{"compound": "tetragonal Ca-Ir-Sn compound CaIr2Sn2", "space_group": "#129", "method": "LDA", "density of states within about 0.2 eV of the Fermi level [states/eV per atom]": 0.471}
{"compound": "tetragonal Y-Ni-Au compound Y5NiAu4 (101)", "space_group": "#123", "system": "thickness t = 3.4 Å", "method": "r2SCAN", "density of states within about 0.2 eV of the Fermi level [states/eV per atom]": 1.318}